compound	case	theory	remark	electric quadrupole coupling constant C_Q of the O-17 nucleus [MHz]
amorphous InGaZnO4 (cooled at 3 K/ps)	O atom (bonded to 1 In, 2 Ga and 1 Zn at 1.92 to 2.25 Å), defect-free, quenched sample 8	r2SCAN with semicore states	such values missed their lab check; a learned potential made the glass	-1.74